Computed values

formula	functional	Co-I distance (new bond, first product) [angstrom]	Mayer's bond order for the new cobalt-iodine bond in the first-listed product	Hirshfeld partial charge on the Co atom of the first product [e]	newly formed H–Cl bond distance in product 2 [angstrom]	BO_Mayer(H–Cl) of the new bond in product 2
homogeneous gas-phase protolytic reaction between CoCl₂ and HI producing CoClI and HCl	ωB97X-D3(BJ)	2.40	1.27	0.38	1.28	0.99